Calculated properties

According to r2SCAN+rVV10, the ligand transfer F* + Si(CH3)4 → CH3* + SiF(CH3)3, which hands CH3 to a top Zr atom (originally bonded to 5 F and 3 O) on fluorinated monoclinic ZrO2(-111), with 18.0 F per nm² (1.33 nm² cell) (remark: other bonds change too; the starting site has a lower form; the surface is metastable, as it has a lower form) has a Bader charge of the reacting Zr at the TS of 2.65 e, a Bader charge of the reacting F at the TS of -0.76 e, a Bader charge of the reacting Si at the TS of 2.83 e and a Bader charge of the reacting C at the TS of -0.37 e.
At the r2SCAN+rVV10 level, the ligand transfer F* + Si(CH3)3(NMe2) → NMe2* + SiF(CH3)3, which hands NMe2 to a top Zr atom (originally bonded to 6 F) on (100) surface of β-ZrF4 (cell area 1.54 nm²) shows a Bader charge of the reacting Zr at the TS of 2.81 e, a Bader charge of the reacting F at the TS of -0.83 e, a Bader charge of the reacting Si at the TS of 2.94 e and a Bader charge of the reacting N at the TS of -1.25 e.